DFT results

| Formula | Space group | Theory | Transparency bandwidth above the lowest plasmon energy [eV] | Hyperbolic bandwidth [eV] | Chroma C* | L* value | CIE a* | Yellowness (b*) |
|---|---|---|---|---|---|---|---|---|
| MgZr2CF4 | #166 | r²SCAN+rVV10 | 0.05 | 2.09 | 44 | 77 | 2 | 44 |
| LuHfN2 | #166 | r²SCAN | 0.44 | 0.00 | 93 | 88 | -8 | 93 |
| NaHgSn | #194 | r²SCAN+rVV10 | 0.00 | 0.00 | 2 | 87 | -1 | 1 |
| LiTe2 | #164 | r²SCAN | 0.34 | 0.06 | 5 | 89 | -4 | -3 |
| TlAg2S2 | #139 | r²SCAN | 0.45 | 0.00 | 9 | 54 | -7 | -5 |
| AgO | #12 | r²SCAN+rVV10 | 0.00 | 0.25 | 4 | 72 | 3 | -2 |
| LiBi | P4/mmm | r²SCAN+rVV10 | 0.00 | 1.14 | 10 | 87 | 9 | 2 |
| TlPbTe2Cl2 | #99 | r²SCAN+rVV10 | 0.00 | 1.98 | 26 | 72 | 16 | 21 |